With DFT (LDA), we obtain for tetragonal RbMgTlF₄ (I4mm) (+1.2% (001) biaxial strain) a cell volume per atom of 15.3 Å³ per atom.